Computed values

* Mg$_{2}$GeSe$_{4}$ in Fd-3m, at 1.5 GPa: PET-MAD-S 1.6 (machine-learned potential) (remark: without LO-TO splitting) highest optical phonon frequency at Γ 330 1/cm